Simulation summary

| Compound | Symmetry | Method | Result |
|---|---|---|---|
| Bi$_{10}$Mo$_{3}$O$_{24}$ | C2, monoclinic | DFT-r2SCAN | mean Bi on-site force constant 199 N/m; mean Mo on-site force constant 884 N/m; mean O on-site force constant 185 N/m |
| TaW3 | Cmcm | DFT-r2SCAN | mean Ta on-site force constant 312 N/m; mean W on-site force constant 297 N/m |
| β-aluminum hydride | - | DFT-r2SCAN | mean Al on-site force constant 238 N/m; mean H on-site force constant 92 N/m |
| LaNi$_{4}$B | P6/mmm, hexagonal | DFT-r2SCAN | mean La on-site force constant 114 N/m; mean Ni on-site force constant 129 N/m; mean B on-site force constant 174 N/m |
| SrSbF$_{7}$ | P$\bar{1}$, triclinic | DFT-r2SCAN | mean Sr on-site force constant 112 N/m; mean Sb on-site force constant 825 N/m; mean F on-site force constant 150 N/m |
| bismuth selenide | P2$_{1}$/m, monoclinic | r²SCAN+rVV10 | mean Bi on-site force constant 89 N/m; mean Se on-site force constant 73 N/m |
| NiPtS$_{4}$ | P2/m, monoclinic | r²SCAN+rVV10 | mean Ni on-site force constant 264 N/m; mean Pt on-site force constant 357 N/m; mean S on-site force constant 162 N/m |
| CaNbF$_{6}$ | P$\bar{1}$, triclinic | DFT-r2SCAN | mean Ca on-site force constant 148 N/m; mean Nb on-site force constant 549 N/m; mean F on-site force constant 99 N/m |